Relaxed structures from a DFT study of the solute Pd on the (100) surface of Cu (Fm-3m); unreconstructed, with the step along [011], on the vicinal (9 -1 1) surface with terraces 11.4 Å wide, one Pd per 7.6 Å of step

They can include metastable forms, forms that only their symmetry keeps from distorting, and reference structures, such as a clean host or a free molecule. Many lattices were held, and may come from another functional.

A slab (80 Cu and 1 Pd atoms), relaxed in PBEsol with the first 39 atoms held:
81
Lattice="7.5721 0 0 3.786 11.4974 0 0 0 24.2" pbc="T T F"
Cu 1.262 2.078 5.507
Cu 3.786 2.078 5.507
Cu 6.31 2.078 5.507
Cu 3.786 4.571 5.898
Cu 6.31 4.571 5.898
Cu 8.834 4.571 5.898
Cu 3.786 7.065 6.29
Cu 6.31 7.065 6.29
Cu 8.834 7.065 6.29
Cu 3.786 9.558 6.682
Cu 6.31 9.558 6.682
Cu 8.834 9.558 6.682
Cu 2.524 0.554 7.074
Cu 5.048 0.554 7.074
Cu 7.572 0.554 7.074
Cu 2.524 3.048 7.466
Cu 5.048 3.048 7.466
Cu 7.572 3.048 7.466
Cu 2.524 5.541 7.857
Cu 5.048 5.541 7.857
Cu 7.572 5.541 7.857
Cu 5.048 8.034 8.249
Cu 7.572 8.034 8.249
Cu 10.096 8.034 8.249
Cu 5.048 10.528 8.641
Cu 7.572 10.528 8.641
Cu 10.096 10.528 8.641
Cu 1.262 1.524 9.033
Cu 3.786 1.524 9.033
Cu 6.31 1.524 9.033
Cu 3.786 4.017 9.425
Cu 6.31 4.017 9.425
Cu 8.834 4.017 9.425
Cu 3.786 6.511 9.816
Cu 6.31 6.511 9.816
Cu 8.834 6.511 9.816
Cu 3.786 9.004 10.208
Cu 6.31 9.004 10.208
Cu 8.834 9.004 10.208
Cu 2.524 0 10.604
Cu 5.049 0 10.606
Cu 7.571 0 10.606
Cu 2.524 2.484 11.002
Cu 5.046 2.483 11.004
Cu 7.574 2.483 11.004
Cu 2.524 4.979 11.382
Cu 5.046 4.978 11.382
Cu 7.574 4.978 11.382
Cu 2.524 7.481 11.777
Cu 5.045 7.478 11.778
Cu 7.575 7.478 11.778
Cu 5.049 9.977 12.177
Cu 7.572 9.977 12.177
Cu 10.096 9.982 12.18
Cu 1.261 0.944 12.589
Cu 3.787 0.944 12.589
Cu 6.31 0.948 12.594
Cu 1.263 3.449 12.962
Cu 3.785 3.449 12.962
Cu 6.31 3.448 12.953
Cu 6.31 5.949 13.33
Cu 3.784 5.951 13.34
Cu 8.836 5.951 13.34
Cu 6.31 8.442 13.725
Cu 3.786 8.455 13.722
Cu 8.834 8.455 13.722
Cu 3.791 10.979 14.195
Cu 6.31 10.953 14.188
Cu 8.829 10.979 14.195
Cu 2.524 1.898 14.5
Cu 5.048 1.958 14.498
Cu 7.572 1.958 14.498
Cu 5.085 4.434 14.87
Cu 7.535 4.434 14.87
Pd 2.524 4.42 15
Cu 5.047 6.907 15.242
Cu 7.573 6.907 15.242
Cu 2.524 6.969 15.266
Cu 5.046 9.362 15.598
Cu 7.574 9.362 15.598
Cu 10.096 9.402 15.594

A slab (80 Cu and 1 Pd atoms), relaxed in PBEsol with the first 39 atoms held:
81
Lattice="7.5721 0 0 3.786 11.4974 0 0 0 24.2" pbc="T T F"
Cu 1.262 2.078 5.507
Cu 3.786 2.078 5.507
Cu 6.31 2.078 5.507
Cu 3.786 4.571 5.898
Cu 6.31 4.571 5.898
Cu 8.834 4.571 5.898
Cu 3.786 7.065 6.29
Cu 6.31 7.065 6.29
Cu 8.834 7.065 6.29
Cu 3.786 9.558 6.682
Cu 6.31 9.558 6.682
Cu 8.834 9.558 6.682
Cu 2.524 0.554 7.074
Cu 5.048 0.554 7.074
Cu 7.572 0.554 7.074
Cu 2.524 3.048 7.466
Cu 5.048 3.048 7.466
Cu 7.572 3.048 7.466
Cu 2.524 5.541 7.857
Cu 5.048 5.541 7.857
Cu 7.572 5.541 7.857
Cu 5.048 8.034 8.249
Cu 7.572 8.034 8.249
Cu 10.096 8.034 8.249
Cu 5.048 10.528 8.641
Cu 7.572 10.528 8.641
Cu 10.096 10.528 8.641
Cu 1.262 1.524 9.033
Cu 3.786 1.524 9.033
Cu 6.31 1.524 9.033
Cu 3.786 4.017 9.425
Cu 6.31 4.017 9.425
Cu 8.834 4.017 9.425
Cu 3.786 6.511 9.816
Cu 6.31 6.511 9.816
Cu 8.834 6.511 9.816
Cu 3.786 9.004 10.208
Cu 6.31 9.004 10.208
Cu 8.834 9.004 10.208
Cu 0 0 10.606
Cu 2.524 0 10.606
Cu 5.048 0.004 10.608
Cu 2.522 2.486 10.999
Cu 5.048 2.491 11
Cu 7.575 2.486 10.999
Cu 2.522 4.982 11.38
Cu 5.048 4.988 11.379
Cu 7.574 4.982 11.38
Cu 2.523 7.482 11.776
Cu 5.048 7.483 11.778
Cu 7.573 7.482 11.776
Cu 5.048 9.973 12.177
Cu 7.571 9.984 12.186
Cu 10.097 9.984 12.186
Cu 1.262 0.942 12.592
Cu 3.777 0.975 12.581
Cu 6.319 0.975 12.581
Cu 1.262 3.445 12.96
Cu 3.783 3.469 12.953
Cu 6.313 3.469 12.953
Cu 8.834 5.939 13.334
Cu 3.785 5.955 13.333
Cu 6.311 5.955 13.333
Cu 3.785 8.446 13.725
Cu 6.311 8.446 13.725
Cu 8.834 8.422 13.731
Cu 3.816 10.96 14.203
Cu 6.28 10.96 14.203
Pd 8.834 11.009 14.286
Cu 2.527 1.947 14.495
Cu 7.569 1.947 14.495
Cu 5.048 2.034 14.508
Cu 2.524 4.422 14.86
Cu 7.572 4.422 14.86
Cu 5.048 4.47 14.863
Cu 2.526 6.88 15.249
Cu 7.57 6.88 15.249
Cu 5.048 6.925 15.252
Cu 7.544 9.307 15.635
Cu 10.124 9.307 15.635
Cu 5.048 9.352 15.614

A slab (80 Cu and 1 Pd atoms), relaxed in PBEsol with the first 39 atoms held:
81
Lattice="7.5721 0 0 3.786 11.4974 0 0 0 24.2" pbc="T T F"
Cu 1.262 2.078 5.507
Cu 3.786 2.078 5.507
Cu 6.31 2.078 5.507
Cu 3.786 4.571 5.898
Cu 6.31 4.571 5.898
Cu 8.834 4.571 5.898
Cu 3.786 7.065 6.29
Cu 6.31 7.065 6.29
Cu 8.834 7.065 6.29
Cu 3.786 9.558 6.682
Cu 6.31 9.558 6.682
Cu 8.834 9.558 6.682
Cu 2.524 0.554 7.074
Cu 5.048 0.554 7.074
Cu 7.572 0.554 7.074
Cu 2.524 3.048 7.466
Cu 5.048 3.048 7.466
Cu 7.572 3.048 7.466
Cu 2.524 5.541 7.857
Cu 5.048 5.541 7.857
Cu 7.572 5.541 7.857
Cu 5.048 8.034 8.249
Cu 7.572 8.034 8.249
Cu 10.096 8.034 8.249
Cu 5.048 10.528 8.641
Cu 7.572 10.528 8.641
Cu 10.096 10.528 8.641
Cu 1.262 1.524 9.033
Cu 3.786 1.524 9.033
Cu 6.31 1.524 9.033
Cu 3.786 4.017 9.425
Cu 6.31 4.017 9.425
Cu 8.834 4.017 9.425
Cu 3.786 6.511 9.816
Cu 6.31 6.511 9.816
Cu 8.834 6.511 9.816
Cu 3.786 9.004 10.208
Cu 6.31 9.004 10.208
Cu 8.834 9.004 10.208
Cu 2.524 0.001 10.607
Cu 5.049 0.001 10.608
Cu 7.571 0.001 10.608
Cu 2.524 2.482 11.003
Cu 5.049 2.483 11.002
Cu 7.571 2.483 11.002
Cu 2.524 4.979 11.381
Cu 5.05 4.979 11.381
Cu 7.57 4.979 11.381
Cu 2.524 7.48 11.774
Cu 5.047 7.483 11.78
Cu 7.573 7.483 11.78
Cu 5.046 9.979 12.179
Cu 7.574 9.979 12.179
Cu 10.096 9.98 12.183
Cu 1.26 0.948 12.592
Cu 3.788 0.948 12.592
Cu 6.31 0.946 12.596
Cu 1.26 3.452 12.956
Cu 3.788 3.452 12.956
Cu 6.31 3.454 12.96
Cu 3.788 5.945 13.332
Cu 8.832 5.945 13.332
Cu 6.31 5.952 13.34
Cu 3.786 8.448 13.722
Cu 8.834 8.448 13.722
Cu 6.31 8.453 13.723
Cu 3.792 10.976 14.199
Cu 6.31 10.977 14.188
Cu 8.828 10.976 14.199
Cu 2.524 1.955 14.493
Cu 5.047 1.962 14.496
Cu 7.573 1.962 14.496
Cu 2.524 4.427 14.856
Cu 5.048 4.444 14.863
Cu 7.572 4.444 14.863
Cu 2.524 6.87 15.242
Cu 5.047 6.923 15.245
Cu 7.573 6.923 15.245
Cu 5.08 9.379 15.613
Cu 7.54 9.379 15.613
Pd 10.096 9.351 15.733

A slab (81 Cu and 1 Pd atoms), relaxed in PBEsol with the first 39 atoms held:
82
Lattice="7.5721 0 0 3.786 11.4974 0 0 0 24.2" pbc="T T F"
Cu 1.262 2.078 5.507
Cu 3.786 2.078 5.507
Cu 6.31 2.078 5.507
Cu 3.786 4.571 5.898
Cu 6.31 4.571 5.898
Cu 8.834 4.571 5.898
Cu 3.786 7.065 6.29
Cu 6.31 7.065 6.29
Cu 8.834 7.065 6.29
Cu 3.786 9.558 6.682
Cu 6.31 9.558 6.682
Cu 8.834 9.558 6.682
Cu 2.524 0.554 7.074
Cu 5.048 0.554 7.074
Cu 7.572 0.554 7.074
Cu 2.524 3.048 7.466
Cu 5.048 3.048 7.466
Cu 7.572 3.048 7.466
Cu 2.524 5.541 7.857
Cu 5.048 5.541 7.857
Cu 7.572 5.541 7.857
Cu 5.048 8.034 8.249
Cu 7.572 8.034 8.249
Cu 10.096 8.034 8.249
Cu 5.048 10.528 8.641
Cu 7.572 10.528 8.641
Cu 10.096 10.528 8.641
Cu 1.262 1.524 9.033
Cu 3.786 1.524 9.033
Cu 6.31 1.524 9.033
Cu 3.786 4.017 9.425
Cu 6.31 4.017 9.425
Cu 8.834 4.017 9.425
Cu 3.786 6.511 9.816
Cu 6.31 6.511 9.816
Cu 8.834 6.511 9.816
Cu 3.786 9.004 10.208
Cu 6.31 9.004 10.208
Cu 8.834 9.004 10.208
Cu 0.001 0.001 10.606
Cu 2.524 0.002 10.599
Cu 5.047 0.001 10.606
Cu 2.524 2.49 10.999
Cu 5.049 2.487 11.004
Cu 7.571 2.487 11.004
Cu 2.524 4.974 11.388
Cu 5.05 4.979 11.388
Cu 7.57 4.979 11.388
Cu 2.524 7.473 11.773
Cu 5.052 7.48 11.778
Cu 7.568 7.48 11.778
Cu 5.048 9.979 12.177
Cu 7.572 9.979 12.177
Cu 10.096 9.972 12.172
Cu 1.265 0.958 12.58
Cu 3.783 0.958 12.58
Cu 6.31 0.957 12.579
Cu 1.255 3.447 12.97
Cu 3.793 3.447 12.97
Cu 6.31 3.444 12.973
Cu 3.787 5.944 13.339
Cu 8.833 5.944 13.339
Cu 6.31 5.953 13.342
Cu 3.787 8.441 13.718
Cu 8.833 8.441 13.718
Cu 6.31 8.462 13.739
Cu 3.822 10.952 14.144
Cu 8.798 10.952 14.144
Cu 6.31 10.973 14.182
Cu 2.524 1.957 14.497
Cu 5.032 1.956 14.542
Cu 7.588 1.956 14.542
Cu 2.524 4.439 14.862
Cu 5.047 4.446 14.868
Cu 7.573 4.446 14.868
Cu 2.524 6.924 15.242
Cu 5.046 6.927 15.247
Cu 7.574 6.927 15.247
Cu 5.041 9.392 15.614
Cu 7.579 9.392 15.614
Cu 10.096 9.377 15.613
Pd 6.31 0.378 16.051

A slab (81 Cu and 1 Pd atoms), relaxed in PBEsol with the first 39 atoms held:
82
Lattice="7.5721 0 0 3.786 11.4974 0 0 0 24.2" pbc="T T F"
Cu 1.262 2.078 5.507
Cu 3.786 2.078 5.507
Cu 6.31 2.078 5.507
Cu 3.786 4.571 5.898
Cu 6.31 4.571 5.898
Cu 8.834 4.571 5.898
Cu 3.786 7.065 6.29
Cu 6.31 7.065 6.29
Cu 8.834 7.065 6.29
Cu 3.786 9.558 6.682
Cu 6.31 9.558 6.682
Cu 8.834 9.558 6.682
Cu 2.524 0.554 7.074
Cu 5.048 0.554 7.074
Cu 7.572 0.554 7.074
Cu 2.524 3.048 7.466
Cu 5.048 3.048 7.466
Cu 7.572 3.048 7.466
Cu 2.524 5.541 7.857
Cu 5.048 5.541 7.857
Cu 7.572 5.541 7.857
Cu 5.048 8.034 8.249
Cu 7.572 8.034 8.249
Cu 10.096 8.034 8.249
Cu 5.048 10.528 8.641
Cu 7.572 10.528 8.641
Cu 10.096 10.528 8.641
Cu 1.262 1.524 9.033
Cu 3.786 1.524 9.033
Cu 6.31 1.524 9.033
Cu 3.786 4.017 9.425
Cu 6.31 4.017 9.425
Cu 8.834 4.017 9.425
Cu 3.786 6.511 9.816
Cu 6.31 6.511 9.816
Cu 8.834 6.511 9.816
Cu 3.786 9.004 10.208
Cu 6.31 9.004 10.208
Cu 8.834 9.004 10.208
Cu 0 -0.001 10.601
Cu 2.524 -0.001 10.601
Cu 5.048 0 10.607
Cu 2.521 2.483 11.011
Cu 5.048 2.484 10.998
Cu 7.575 2.483 11.011
Cu 2.522 4.974 11.39
Cu 5.048 4.98 11.378
Cu 7.574 4.974 11.39
Cu 2.523 7.481 11.774
Cu 5.048 7.477 11.776
Cu 7.573 7.481 11.774
Cu 5.048 9.978 12.176
Cu 7.573 9.979 12.178
Cu 10.095 9.979 12.178
Cu 1.262 0.944 12.59
Cu 3.783 0.947 12.589
Cu 6.313 0.947 12.589
Cu 1.262 3.447 12.988
Cu 3.785 3.451 12.958
Cu 6.311 3.451 12.958
Cu 3.781 5.946 13.334
Cu 6.315 5.946 13.334
Cu 8.834 5.948 13.34
Cu 3.788 8.445 13.72
Cu 6.308 8.445 13.72
Cu 8.834 8.454 13.72
Cu 3.785 10.954 14.188
Cu 6.311 10.954 14.188
Cu 8.834 10.977 14.196
Cu 2.56 1.91 14.514
Cu 7.536 1.91 14.514
Cu 5.048 1.951 14.49
Cu 5.048 4.44 14.853
Cu 2.559 4.467 14.902
Cu 7.538 4.467 14.902
Cu 2.528 6.931 15.241
Cu 5.048 6.901 15.24
Cu 7.568 6.931 15.241
Cu 5.048 9.354 15.598
Cu 7.574 9.372 15.597
Cu 10.094 9.372 15.597
Pd 1.262 2.939 16.33
